DFT results

Within PBEsol ΔSCF on r2SCAN+rVV10 geometries, a C atom (bonded to O and Mo; one of 6 alike) of intact adsorbed Mo(CO)6 on fluorinated monoclinic HfO2(-111) with a surface F density of 18.3 × 10¹⁴ cm⁻² (coverage = 0.76/nm2) (remark: its lab check passed, but had no case like this; the surface is metastable, as it has a lower form; a bond of the surface opens) is found to have a C 1s BE (vs. E_vac of the adsorbate-free surface, one-point calibration to experiment) of 293.23 eV. A C atom (bonded to 3 H and Si; C-Si 1.85 Å) of intact adsorbed SiMe2(NMe2)2 on dried a-SiO2 slab with a free OH coverage of 1.4 nm⁻² and strained Si exposed at the surface (coverage = 0.69/nm2) was studied in r2SCAN ΔSCF on r2SCAN+rVV10 geometries (remark: its lab check passed, but had no case like this; one small patch, and a learned potential made the glass; the surface is metastable, as it has a lower form), where its C 1s BE (vs. E_vac of the adsorbate-free surface, one-point calibration to experiment) equals 290.75 eV. Within PBEsol ΔSCF on r2SCAN+rVV10 geometries, a C atom (bonded to O and Ru, and to 2 Mo of the surface) of intact adsorbed RuCpEt(CO)2 on Mo(110), with half a layer of O in threefold hollows (2×1) (coverage 0.89 per nm²) (remark: its lab check passed, but had no case like this) is found to have a C 1s core-level binding energy relative to EF (calibrated against one experimental peak) of 285.59 eV. A C atom (in a molecule with no bond to the surface; bonded to 3 H and C) of intact adsorbed EtOH on surface-hydroxylated (0001) α-Al2O3 (areal density of bridging OH = 15.3 nm⁻²) (coverage = 0.73/nm2) was studied in HSE06 ΔSCF on r2SCAN+rVV10 geometries, where its C 1s BE (vs. E_vac of the adsorbate-free surface, one-point calibration to experiment) equals 289.77 eV. A C atom (in C13H17HfO; bonded to 3 H and O) of the adsorbed product of the step Si-H* + Hf(MeCp)2Me(OMe) → Si-Hf(MeCp)2(OMe)* + CH4 on Si(100)-(2×1), with one H on each dimer atom (coverage 0.85 per nm²) was studied in r2SCAN ΔSCF on r2SCAN+rVV10 geometries (remark: its lab check passed, but had no case like this; the product may have lower forms), where its C 1s BE (vs. E_vac of the adsorbate-free surface, one-point calibration to experiment) equals 291.37 eV. Within PBEsol ΔSCF on r2SCAN+rVV10 geometries, a C atom (bonded to 3 H and C) of intact adsorbed acetic acid on bare C54-TiSi2(001) (coverage 0.64 per nm²) (remark: its lab check passed, but had no case like this; the thin slab distorts; the surface is metastable, as it has a lower form) is found to have a C 1s core-level binding energy relative to EF (calibrated against one experimental peak) of 285.46 eV. Within RPBE ΔSCF on r2SCAN+rVV10 geometries, a C atom (bonded to 3 H and Sn; one of 4 alike) of gaseous tetramethyltin (SnMe4) (isolated-molecule calculation) is found to have a C 1s core ionization energy (vacuum-level reference, calibrated using one measured peak) of 289.55 eV and a C 1s binding energy shift relative to C bonded to 4 H in gas-phase CH4 of -1.29 eV. Within RPBE ΔSCF on r2SCAN+rVV10 geometries, a C atom (bonded to H and C, and to Al and 2 Ni of the surface; one of 2 alike) of intact adsorbed C2H2 on bare NiAl(110) (coverage 1.08 per nm²) (remark: its lab check passed, but had no case like this) is found to have a C 1s core-level binding energy relative to EF (calibrated against one experimental peak) of 283.57 eV. A C atom (bonded to 3 H and Al) of intact adsorbed AlMeCl2 on β-Si3N4(0001) with 6.0 NH2 and 6.0 NH per nm² (coverage 0.67 per nm²) was studied in r2SCAN ΔSCF on r2SCAN+rVV10 geometries (remark: its lab check passed, but had no case like this), where its C 1s BE (vs. E_vac of the adsorbate-free surface, one-point calibration to experiment) equals 287.42 eV. A C atom (in C6H19N2Si, which has no bond to the surface; bonded to 3 H and Si; C-Si 1.84 Å) of reacted SiMe2(NMe2)2 (turned into C6H19N2Si (with H from the slab, with no bond to the surface)) on TiN(111) with a complete O monolayer at the would-be N positions and 1/3 ML of H bound to O (coverage = 1.08/nm2) was studied in r2SCAN ΔSCF on r2SCAN+rVV10 geometries (remark: its lab check passed, but had no case like this; an idealized termination; other products may be lower; the hole is probably overscreened in this small cell; a charge-transfer final state, so the main line may lie higher), where its C 1s core-level binding energy relative to EF (calibrated against one experimental peak) equals 285.91 eV. Within HSE06 ΔSCF on r2SCAN+rVV10 geometries, a C atom (bonded to 2 O and C) of gaseous pivalic acid (tBuCOOH) (isolated-molecule calculation) is found to have a C 1s core ionization energy (vacuum-level reference, calibrated using one measured peak) of 294.83 eV and a C 1s binding energy shift relative to C bonded to 4 H in gas-phase CH4 of 3.99 eV. Within PBEsol ΔSCF on r2SCAN+rVV10 geometries, a C atom (bonded to 3 H and C; C-C 1.52 Å; one of 3 alike) of gaseous (tert-butylimido)tris(ethylmethylamido)tantalum (Ta(NtBu)(NEtMe)3) (isolated-molecule calculation) (remark: its lab check passed, but lacked some of these elements) is found to have a C 1s core ionization energy (vacuum-level reference, calibrated using one measured peak) of 290.08 eV and a C 1s binding energy shift relative to C bonded to 4 H in gas-phase CH4 of -0.76 eV.